DFT results

With DFT-r2SCAN, we obtain for ScPt5As in P4/mmm a calculated density of 16.03 g/cc, a mean nearest-neighbour distance of 2.615 Å, an a of 4.012 Å, a unit-cell parameter c of 7.048 Å and an avg. 1NN shell distance (Pt site) of 2.803 Å.